First-principles data

Formula; System; Method; Remark; Result
4H-silicon carbide; N–F complex (NC–FC), 4H polytype, charge +1, spin 1/2, on the hexagonal site of C and the quasi-cubic site of C, about C1 symmetry, nucleus: C with 4 Si at 1.86 to 1.90 Å, 1.86 Å from the atom with the most spin; r2SCAN on HSE06 geometries; "this charge is never the stable one; in a test radical the isotropic part was over 25% off the all-electron value"; "isotropic ¹³C hyperfine coupling a 38.0 MHz; axial ¹³C hyperfine coupling b (A∥ = a + 2b) 4.36 MHz"
model native oxide of W: a-WO3, 4.1 OH nm⁻²; reaction O-H* + Ru(C6H6)(chd) → O-Ru(C6H6)(chd·H)* (Ru(C6H6)(chd) = (benzene)(1,3-cyclohexadiene)ruthenium), 1.46 nm² cell, gas at 10 Pa; transition-state theory on optB88-vdW//r2SCAN+rVV10; "r2SCAN+rVV10 missed its lab check on sticking probabilities; a lower path may exist; one patch of a glass that a learned potential made; the saddle may be that of another motion"; "Arrhenius activation energy of the reaction from the adsorbed state (250 °C) 0.28 eV; log10 of the rate constant of the reaction from the adsorbed state in s⁻¹ (250 °C) 10.0; log10 of the reverse rate constant in s⁻¹ (250 °C) 9.8; log10 of the forward rate per site in s⁻¹, ignoring the reverse reaction (250 °C) 4.1"